1. a-SiO2 with 4.1 OH/nm², etch step (*O)SiF3 + HF(g) + H2O(g) → *OH + H2O(g) + SiF4(g) (HF breaking the last Si-O back bond, with H2O as the proton's relay; once the site has reacted with 2 HF), Si site with initial d(Si–F) = 1.57, 1.57, 1.57 Å and d(Si–O) = 1.59 Å, 1.45 nm² supercell: rev-vdW-DF2//r2SCAN+rVV10 (remark: not checked against measurements; one patch of a glass that a learned potential made; one site of one small amorphous model; the surface is metastable, as it has a lower form) co-adsorption energy of both molecules before reaction (negative if bound) -1.45 eV, reaction energy (from the separated reactants to the separated products) -0.11 eV, reaction energy (from the separated reactants to the separated products, at the best site found) -0.11 eV, reaction energy (from the separated reactants to the adsorbed products, before desorption) -0.99 eV, desorption energy of both gaseous products 0.88 eV